alpha-Al$_2$O$_3$ [#167], O–C defect pair (O$_\text{i}$–C$_\text{Al}$), net charge +1 e
functional: r²SCAN
remark: such values missed their lab check
initial-state shift in O 1s core-electron binding energy (ΔCEBE) from its perfect-crystal value, for a single atom 0.7 Å from the defect center: 3.29 eV
initial-state shift in O 1s core-electron binding energy (ΔCEBE) from its perfect-crystal value, for a single atom 1.7 Å from the defect center: 2.05 eV
initial-state ΔE$_B$(O 1s), defective minus perfect crystal, for a single atom 1.8 Å from the defect centre (lower signed value of 2 site types there): 2.12 eV
initial-state O 1s core-level binding energy shift relative to the pristine crystal for an atom 1.8 Å from the defect center (higher value of 2 inequivalent site types at that distance): 2.62 eV
initial-state shift in O 1s core-electron binding energy (ΔCEBE) from its perfect-crystal value, for a single atom 1.9 Å from the defect center: 3.11 eV
initial-state shift in O 1s core-electron binding energy (ΔCEBE) from its perfect-crystal value, for a single atom 2.4 Å from the defect center: -1.36 eV

alpha-quartz SiO$_2$, H–N defect pair (H$_\text{i}$–N$_\text{O}$), net charge 0 e
functional: r²SCAN
remark: such values missed their lab check
initial-state shift in O 1s core-electron binding energy (ΔCEBE) from its perfect-crystal value, for a single atom 2.5 Å from the defect center: -0.09 eV
initial-state shift in O 1s core-electron binding energy (ΔCEBE) from its perfect-crystal value, for a single atom 2.7 Å from the defect center: -0.11 eV
initial-state shift in O 1s core-electron binding energy (ΔCEBE) from its perfect-crystal value, for a single atom 2.8 Å from the defect center: 0.22 eV
initial-state shift in O 1s core-electron binding energy (ΔCEBE) from its perfect-crystal value, for a single atom 2.9 Å from the defect center: -0.11 eV
initial-state ΔE$_B$(O 1s), defective minus perfect crystal, for a single atom 3.0 Å from the defect centre (lower signed value of 2 site types there): -0.16 eV
initial-state O 1s core-level binding energy shift relative to the pristine crystal for an atom 3.0 Å from the defect center (higher value of 2 inequivalent site types at that distance): 0.12 eV

monoclinic HfO$_2$ [#14], O-site P (P$_\text{O}$), q = +1, 3-fold coordinated O site, host O–Hf bond lengths 2.04–2.14 Å
functional: r²SCAN
remark: such values missed their lab check
initial-state shift in O 1s core-electron binding energy (ΔCEBE) from its perfect-crystal value, for a single atom 3.0 Å from the defect center: 0.11 eV
initial-state ΔE$_B$(O 1s), defective minus perfect crystal, for a single atom 3.3 Å from the defect centre (lower signed value of 2 site types there): 0.08 eV
initial-state O 1s core-level binding energy shift relative to the pristine crystal for an atom 3.3 Å from the defect center (higher value of 2 inequivalent site types at that distance): 0.28 eV
initial-state shift in O 1s core-electron binding energy (ΔCEBE) from its perfect-crystal value, for a single atom 3.4 Å from the defect center: 0.19 eV
initial-state shift in O 1s core-electron binding energy (ΔCEBE) from its perfect-crystal value, for a single atom 3.8 Å from the defect center: 0.38 eV
initial-state shift in O 1s core-electron binding energy (ΔCEBE) from its perfect-crystal value, for a single atom 4.0 Å from the defect center: 0.38 eV